Calculated properties

HfTa [Pm3̄m, No. 221], (001) plane strained biaxially by -0.75%
functional: HSE06 hybrid DFT
atomic volume: 20.3 A^3/atom

Fe₆Pt₅Ni [Immm, No. 71], (100) plane strained biaxially by +1%
functional: r2SCAN meta-GGA
density of states within about 0.4 eV of the Fermi energy: 0.623 states/eV per atom
degree of spin polarisation around E_F: -53.37 %
maximum atom-resolved spin moment: 3.256 Bohr magnetons
energy relative to the unstrained structure: 1.769 meV/atom
mean biaxial stress (tension positive): 2.103 GPa

infinite-layer CaFeO₂ [P4/mmm, No. 123]
functional: r2SCAN meta-GGA
density of states within about 0.2 eV of the Fermi energy: 0.294 states/eV per atom
mean Fermi velocity ⟨v_F⟩: 3.651 10⁵ m/s
degree of spin polarisation around E_F: -65.97 %
maximum atom-resolved spin moment: 3.372 Bohr magnetons

CsRbZnFeH₆ [P3m1, No. 156]
functional: DFT-LDA
remark: doubtful
orientationally averaged effective hole mass (harmonic average): 7.524 m_e

tetragonal β-Bi₂O₃, +1% axial strain along [110] at fixed cross-section
functional: HSE06 hybrid DFT
calculated minimum direct energy gap: 2.839 eV
energy relative to the unstrained structure: 0.223 meV/atom
uniaxial stress (+ tensile, − compressive): 0.713 GPa
lab value: unstrained Bi2O3 (β, tetragonal, P-421c): band gap = 2.58 eV

CoMo₂Ru₃ [P6̄m2, No. 187]
functional: DFT (PBEsol)
density of states within about 0.2 eV of the Fermi energy: 1.007 states/eV per atom
degree of spin polarisation around E_F: -6.32 %
maximum atom-resolved spin moment: 1.328 Bohr magnetons

NiAl₂ [C2/m, No. 12]
functional: DFT-LDA
atomic volume: 13.0 A^3/atom

La₃RhZn₃Sn₂ [P6̄2m, No. 189]
functional: BLYP
remark: doubtful: it includes the strain energy of another functional's geometry
formation enthalpy: -0.58 eV atom⁻¹

C14H12O8S4 [P-1], +1% uniaxial strain along [001], other dimensions held
functional: r2SCAN+D3(BJ)
remark: doubtful
m_e*: 3.26 m_e

chalcopyrite CuBSe₂ [I4̄2d, No. 122], (100) plane strained biaxially by +1%
functional: TASK
calculated minimum direct energy gap: 2.179 eV

Ca₂Li₅Al₂ [P4/mmm, No. 123]
functional: PET-OMAD-S (machine-learned potential)
lowest optical phonon frequency at Γ (imaginary shown as negative): 54.36 cm⁻¹

W₃TaB₄ [Amm2, No. 38]
functional: r2SCAN meta-GGA
longest W bond length in the first coordination shell: 2.516 Å

Cd₃Zn₄SSe₆ [Cm, No. 8], uniaxial strain ε = -0.75% along [010]
functional: BEEF-vdW
calculated minimum direct energy gap: 0.894 eV

Ca₄Mn₃Zn [Pmm2, No. 25], at a pressure of 1.5 GPa
functional: DFT (PBEsol)
magnetization M: 1.25 μB per atom

CaIrAlO₆ [P3̄1c, No. 163]
functional: SevenNet-0 (machine-learned potential)
bulk modulus B: 89 GPa

beta-Mn-type Mo₃Al₂C, (110) in-plane biaxial strain of +3%, no out-of-plane cell relaxation
functional: TM
density of states within about 0.4 eV of the Fermi energy: 0.669 states/eV per atom

ZrAu3 [Pmmn], +3% biaxial strain in the (010) plane
functional: MACE-MPA-0 (machine-learned potential)
energy relative to the unstrained structure: 17.96 meV/atom
mean biaxial stress (tension positive): 5.205 GPa

Mn₃Co₂PtNi₂ [Fmm2, No. 42], (001) plane strained biaxially by -2.4%
functional: PBEsol+DMFT
maximum long-time d-shell magnetic moment in the paramagnetic phase: 3.080 Bohr magnetons
largest instantaneous d-electron local moment: 3.355 Bohr magnetons

K2NiF4-type Ca₂GeO₄, (100) in-plane biaxial strain of +1.5%, no out-of-plane cell relaxation
functional: HSE06 hybrid DFT
average distance from each atom to its closest neighbor: 2.009 Å
shortest Ca–X distance (X in the first shell): 2.318 Å
longest Ca bond length in the first coordination shell: 2.665 Å

GaB₂N₂Sb [Fmm2, No. 42]
functional: r2SCAN+rVV10
formation enthalpy: -0.14 eV atom⁻¹

BaAs₃ [C2/m, No. 12], uniaxial strain ε = -1% along [001]
functional: r2SCAN-L
density of states within about 0.2 eV of the Fermi energy: 0.057 states/eV per atom

GaSe [P6₃/mmc, No. 194]
functional: r2SCAN meta-GGA
formation enthalpy: -0.33 eV atom⁻¹
lab value: GaSe (phase not stated): formation enthalpy = -35 kcal/mol (298 K, combustion calorimetry)

AgF2H [R-3m], -1% biaxial strain in the (0001) plane
functional: rSCAN
m_e*: 0.56 m_e

HfZrTi₂O₈ [Cm, No. 8], (001) plane strained biaxially by -0.8%
functional: DFT (PBEsol)
remark: doubtful
orientationally averaged effective hole mass (harmonic average): 1.686 m_e